Calculated properties

## Ti on the Ni site at the (011) twin boundary in MnP-type NiSi, solute on the Ni site 2.7 Å away from the interface plane, boundary area of 0.66 nm² per solute atom
r2SCAN results
remark: not checked against measurements
solute segregation energy, referenced to a substitutional site in bulk NiSi (negative values favour segregation): -0.28 eV